{"formula": "TiSi2 (titanium disilicide)", "sg": "No. 63", "case": "freestanding 1.36-nm-diameter nanowire oriented along the [100] direction, 36-atom Ti12Si24 repeat unit", "xc": "r2SCAN", "remark": "this method missed its lab check on elements' work functions; magnetic here, unlike the bulk, perhaps spuriously", "work function [eV]": 4.68}
{"formula": "an adlayer of OH on Al/Ru-terminated RuAl(110)", "case": "1.01 nm² cell", "xc": "rev-vdW-DF2", "work function (7.9 per nm²) [eV]": 2.50, "mean Bader charge per adsorbate (7.9 per nm²) [e]": -0.88, "work function (9.9 per nm²) [eV]": 3.08, "mean Bader charge per adsorbate (9.9 per nm²) [e]": -0.79}
{"formula": "Al3Zr (zirconium trialuminide)", "sg": "No. 139", "case": "freestanding 0.81-nm-diameter nanowire oriented along the [100] direction, D0_23, 12-atom axial repeat (Al9Zr3)", "xc": "PBEsol on rescaled r2SCAN geometries", "remark": "this method missed its lab check on elements' work functions", "work function [eV]": 3.89}
{"formula": "Al3Ir", "sg": "No. 194", "case": "freestanding 0.43-nm-diameter nanowire oriented along the [2-1-10] direction, 4-atom Al3Ir repeat unit", "xc": "RPBE on rescaled r2SCAN geometries", "remark": "this method missed its lab check on elements' work functions; run without spin, though it may be magnetic", "work function [eV]": 3.69}
{"formula": "initially unpassivated HfN(100) with fluorine adsorbed to an areal density of 7.4 atoms/nm²", "case": "lateral cell area of 0.81 nm²", "xc": "r2SCAN+rVV10", "remark": "r2SCAN+rVV10's magnetism here may be an artefact", "work function [eV]": 6.05, "change in work function from the unmodified surface [eV]": 3.60}
{"formula": "TiSi (titanium monosilicide)", "sg": "No. 62", "case": "unsupported 1.45-nm-thick nanosheet with (010) faces, made, number of atomic layers N = 8", "xc": "RPBE on rescaled r2SCAN geometries", "remark": "this method missed its lab check on elements' work functions", "work function [eV]": 3.82}
{"formula": "initially bare Cu(100), after adsorbing 1.0 F per nm²", "case": "1.01 nm² cell", "xc": "rev-vdW-DF2//r2SCAN+rVV10", "remark": "r2SCAN+rVV10 missed its lab check on level shifts", "work function [eV]": 5.06, "change in work function from the unmodified surface [eV]": 0.30}
{"formula": "RhSi (rhodium monosilicide)", "sg": "No. 62", "case": "freestanding 0.61-nm-diameter nanowire oriented along the [100] direction, 12-atom Rh6Si6 repeat unit", "xc": "PBEsol on rescaled r2SCAN geometries", "remark": "this method missed its lab check on elements' work functions", "work function [eV]": 4.69}
{"formula": "O adsorbed on clean Ag(100), coverage 9.0 nm⁻²", "case": "lateral cell area of 1.33 nm²", "xc": "r2SCAN+rVV10", "remark": "a rebuilt layer, which a real surface needn't reach; this method missed its lab check on level shifts", "work function [eV]": 5.41, "change in work function from the unmodified surface [eV]": 1.13}
{"formula": "Ru2Al3", "sg": "No. 139", "case": "unsupported 1.86-nm-thick nanosheet with (101) faces, made, 31-atomic-layer slab with two Al-terminated surfaces, each cleaved 0.58 Å above the underlying Al layer", "xc": "PBEsol on rescaled r2SCAN geometries", "remark": "this method missed its lab check on elements' work functions", "work function [eV]": 4.04}
{"formula": "Al3Hf", "sg": "I4/mmm", "case": "free-standing 1.05 nm diameter [100] nanowire, D022 structure, 20 atoms per repeat, as Al15Hf5", "xc": "RPBE on rescaled r2SCAN geometries", "remark": "this method missed its lab check on elements' work functions; partly reconstructed from the ideal cut", "work function [eV]": 3.93}
{"formula": "Re (rhenium)", "sg": "No. 194", "case": "unsupported 4.02-nm-thick nanosheet with (0001) faces, made, number of atomic layers N = 18", "xc": "PBEsol on rescaled r2SCAN geometries", "remark": "this method missed its lab check on elements' work functions", "work function [eV]": 5.02}
{"formula": "I adsorbed on clean Rh(100), coverage 10.5 nm⁻²", "case": "lateral cell area of 1.15 nm²", "xc": "r2SCAN+rVV10", "remark": "a rebuilt layer, which a real surface needn't reach; its electronic state is in doubt; r2SCAN+rVV10's magnetism here may be an artefact; this method missed its lab check on level shifts", "work function [eV]": 5.70, "change in work function from the unmodified surface [eV]": 0.50}
{"formula": "NiSi (nickel monosilicide)", "sg": "No. 62", "case": "unsupported 0.67-nm-thick nanosheet with (010) faces, made, 4 atomic planes, ordered array of 3.5 Cl adatoms per nm² on the upper surface", "xc": "r2SCAN", "remark": "this method missed its lab check on elements' work functions", "work function (mean of the top and bottom faces) [eV]": 5.00}
{"formula": "an adlayer of NiCp on Al-terminated Ni2Al3(10-11)", "case": "1.93 nm² cell", "xc": "rev-vdW-DF2", "remark": "lies above a mixture of thinner and denser layers in rev-vdW-DF2", "work function (4.1 per nm²) [eV]": 4.06, "mean Bader charge per adsorbate (4.1 per nm²) [e]": -1.60}
{"formula": "TaSi2", "sg": "P6222", "case": "free-standing 0.87 nm diameter [0001] nanowire, 27 atoms per repeat, as Ta9Si18", "xc": "PBEsol on rescaled r2SCAN geometries", "remark": "this method missed its lab check on elements' work functions; partly reconstructed from the ideal cut", "work function [eV]": 4.38}